First-principles data

Compound	Symmetry	System	Functional	Remark	Result	expt.
Fe1 Ni3	R-3m, rhombohedral	external pressure of 9 GPa	PBEsol	-	average DOS within approximately ±0.2 eV of the Fermi level 1.216 states/eV per atom; mean magnitude of the group velocity on the Fermi surface 2.715 10⁵ m/s; spin polarization near EF -57.02 %; highest spin moment of any atom 2.241 μ_B	Fe1 Ni3 (Pm-3m) at ambient pressure: ordered moment = 3 μB (for Fe, ordered alloy, approximate value, neutron scattering)
ordered MoS0.5Se1.5	-	two-dimensional structure	LDA	-	calculated VBM–CBM gap 1.47 eV	-
Hf2 O16 Si4 Sn1 Zr1	Immm, orthorhombic	-3.6% (001) biaxial strain	r2SCAN+D3(BJ)-ATM	-	V/N 9.6 Å^3/atom	-
Au3 Bi2 Cu3	Amm2, orthorhombic	-	r2SCAN	-	heat of formation 0.12 eV atom⁻¹	-
MoSSe	P63mc	-	LDA	-	V/N 18.1 Å^3/atom	-
Pt3 Ru1 Si4 Zr4	Pm, monoclinic	uniaxial strain ε = +2% along [010]	PBE	-	longest Ru bond length in the first coordination shell 2.483 Å; average strain perpendicular to the loading direction -0.613 %	-
ordered Sn0.5Si0.5O2	P21, monoclinic	-	revPBE	doubtful	hole effective mass (harmonic mean over directions) 5.715 m_e	-
Bi2FeAlO6	R3	-	MACE-MPA-0+D3(BJ) (machine-learned potential)	-	softest optical mode frequency at q = 0 (negative if unstable) 83.52 cm-1	-
MoPF	P-6m2	-	rVV10	-	net magnetic moment μ 0.10 μ_B/atom	-
ordered Sc0.75In0.25N	P4/mmm, tetragonal	-	PBE	-	V/N 11.9 Å^3/atom	-
Ge2 P2 Te1	-	two-dimensional structure, -1.2% in-plane biaxial strain	MACE-MPA-0 (machine-learned potential)	without LO-TO splitting	ω_max(Γ) 335 cm-1	-
zinc-blende SiGe	F-43m	-0.75% biaxial strain in the (001) plane	Tersoff (force field)	-	V/N 21.1 Å^3/atom	-
ordered ZnSn0.5Si0.5O3	R3, rhombohedral	-	MACE-MPA-0 (machine-learned potential)	-	V/N 10.6 Å^3/atom	-
Al2TaNbO8	C2/m	-	MS2	doubtful: it includes the strain energy of another functional's geometry	heat of formation -2.93 eV atom⁻¹	-
Ca1 I3 Rb1	Pnma, orthorhombic	-	PBEsol	-	average electron effective mass 0.73 m_e	-
Co1 Cu1 O6 Sr2	P4/mmm, tetragonal	uniaxial ε_[100] = +2%, ε⊥ = 0	PBEsol	-	average DOS within approximately ±0.2 eV of the Fermi level 0.650 states/eV per atom; spin polarization near EF -60.96 %; highest spin moment of any atom 1.864 μ_B; strain-induced change in total energy 2.529 meV atom⁻¹; uniaxial stress σ (positive in tension) 4.021 GPa	-
As5 Ga3 In3 P1	Pmm2, orthorhombic	uniaxial ε_[001] = +1.5%, ε⊥ = 0	r2SCAN	-	average distance from each atom to its closest neighbor 2.500 Å; minimum distance from Ga to its nearest neighbors 2.409 Å; longest Ga bond length in the first coordination shell 2.505 Å	-
O1 Se1 Ta1	Cmmm, orthorhombic	-	LAK	-	average DOS within approximately ±0.2 eV of the Fermi level 0.401 states/eV per atom	-
AlP2N3	C2/m	-	r2SCAN	-	calculated VBM–CBM gap 0.00 eV	-
Mn1 Se1	R-3m, rhombohedral	-	PBE	-	calculated VBM–CBM gap 0.39 eV	Mn1 Se1 (NaCl type, Fm-3m): band gap = 2.5 eV
SbGaPAs	Pmm2	-	PET-MAD-S 1.6 (machine-learned potential)	-	softest optical mode frequency at q = 0 (negative if unstable) 51.47 cm-1	-
Zn3Bi	I4/mmm	-	PBE	-	average DOS within approximately ±0.2 eV of the Fermi level 0.318 states/eV per atom; mean magnitude of the group velocity on the Fermi surface 12.49 10⁵ m/s	-
Au1 Br1	P42/ncm, tetragonal	+1.2% (001) biaxial strain	PBE+D3(BJ)	-	out-of-plane strain ε⊥ for the (001) orientation -1.564 %	-
Al2 I2 P2 Zn1	C2, monoclinic	(001) biaxial strain, ε∥ = +2%, ε⊥ = 0	PBE	-	average electron effective mass 0.49 m_e	-
In1 K1 Sn1	F-43m, cubic	-	PBE	-	B0 20 GPa	-
Ba2LaNbO6	C2/m	-3% biaxial strain in the (001) plane	PBEsol	-	a-axis lattice constant 10.14 Å; b-axis lattice constant 5.866 Å; c 6.201 Å; density 6.484 g/cm^3; average distance from each atom to its closest neighbor 2.164 Å; minimum distance from O to its nearest neighbors 1.983 Å	-
ScPb2NbO6	Pmm2	-3% biaxial strain in the (010) plane	mBJ	-	hole effective mass (harmonic mean over directions) 0.569 m_e	-
ordered Sc0.75Ga0.25N	Pm, monoclinic	-	HSE06	-	calculated min. direct gap 2.389 eV	-
B1 N1	-	two-dimensional structure	r2SCAN	-	valence band maximum below the vacuum level 6.04 eV	-
ordered Mg0.5Zn0.5S	P4/mmm, tetragonal	-	SevenNet-0 (machine-learned potential)	-	V/N 17.3 Å^3/atom	-
ordered MoS0.25Se0.25Te1.5	P3m1, trigonal	+0.8% (0001) biaxial strain	HSE06	-	calculated VBM–CBM gap 0.32 eV	-
zinc-blende InP	-	+2% (001) biaxial strain	PBEsol	-	softest optical mode frequency at q = 0 (negative if unstable) 288.4 cm-1	-